r2SCAN+U run on orthorhombic CsSrFeF₆ (Imma) finished: largest on-site spin moment (sphere-integrated) = 4.06 μB, avg. spin splitting (VBM − 1 eV to VBM) = 0.013 eV, splitting between spin-up and spin-down bands averaged over the bottom 1 eV of empty states = 0.005 eV, relative energy of the lowest-lying non-altermagnetic spin structure (lowest altermagnet taken as zero) = 0.5 meV per magnetic atom
r2SCAN meta-GGA run on Mn2PdS4 (C2/m) finished: largest on-site spin moment (sphere-integrated) = 3.60 μB
r2SCAN+U run on CaFeF5 (C2/c) finished: largest on-site spin moment (sphere-integrated) = 4.05 μB, relative energy of the lowest-lying non-altermagnetic spin structure (lowest altermagnet taken as zero) = -0.3 meV per magnetic atom
r2SCAN meta-GGA run on tetragonal CaFeRuAs₂ (I4̄m2) finished: largest on-site spin moment (sphere-integrated) = 2.76 μB